Simulation summary

Calculations on an interstitial Ru atom (Ru_i) in monoclinic HfO2 (net spin moment: 1 μB for charge -1, 0 μB for charge -2) with HSE06 + one-dimensional multiphonon theory (remark: one charge is never the lowest (negative U); such values missed their lab check badly, and real capture can be far faster) yield a direct MPE electron capture cross section at room temperature (initial charge -1) of 4.8e-18 cm², a direct MPE electron capture cross section at 150 K (initial charge -1) of 1.4e-18 cm², a direct MPE electron capture cross section at 450 K (initial charge -1) of 7.7e-18 cm², a direct multiphonon electron capture coefficient at room temperature for the defect in charge state -1 of 4.5e-11 cm³/s and a local Arrhenius activation energy of the electron-capture cross-section σn at about 300 K, trap charge -1 before capture of 0.04 eV.
With HSE06 + one-dimensional multiphonon theory, we obtain for Ga on Si's site next to a vacancy of C in 4H-SiC [P63mc] (on the hexagonal site of Si and the quasi-cubic site of C, net spin 1 μB at charge 0 and 0 μB at charge -1, in a metastable form at charge 0) (remark: other routes probably dominate; such values missed their lab check badly, and real capture can be far faster) a direct multiphonon hole capture cross-section at room temperature, charge state -1 of 3.4e-24 cm², a direct multiphonon hole capture cross-section at 450 K, charge state -1 of 2.1e-23 cm², a hole capture coefficient Cp at room temperature by direct multiphonon capture, initial charge state -1 of 3.1e-17 cm³/s and an Ea of the hole-capture cross-section σp(T) around 300 K (initial charge state q = -1) of 0.09 eV.
Calculations on a Ga vacancy (V_Ga) in hexagonal GaN (net spin moment: 2 μB for charge -1, 1 μB for charge -2) with DD-r²SCAN + one-dimensional multiphonon theory with HSE06 coupling (remark: from an extrapolated curve; other routes probably dominate; such values missed their lab check badly, and real capture can be far faster) yield a direct multiphonon hole capture cross-section at room temperature, charge state -2 of 1.7e-22 cm².
With r²SCAN + one-dimensional multiphonon theory with HSE06 coupling, we obtain for a Ge atom occupying a Si lattice site (Ge_Si) in beta-Si3N4 (net spin moment: 0 μB for charge 0, 1 μB for charge -1) (remark: one charge is never the lowest (negative U); from an extrapolated curve; such values missed their lab check badly, and real capture can be far faster) a direct MPE electron capture cross section at room temperature (initial charge 0) of 1.7e-18 cm².